Simulation summary

La3Zn3In2 (Cmcm, no. 63) / r2SCAN / elastic stiffness constant C44: 18.8 GPa / elastic stiffness constant C55: 45.7 GPa / elastic stiffness constant C66: 27.4 GPa
Ru(Se2O5)(SeO4) (Cc, no. 9) / r2SCAN / electron effective mass: 7.20 m0